Within DFT (r2SCAN), Y3RhZn2 [Cmmm] is found to have an unscreened plasma energy of the conduction electrons of 3.46 eV, a smallest principal value of unscreened ħω_p of 3.31 eV, an energy of the lowest plasmon mode of 12.54 eV, a Q_LSP (−ε′/ε″) at 633 nm of 0.23, a total solar absorptance of an opaque surface of 43 % and a light transmittance τ_v of a 10 nm layer of 39 %.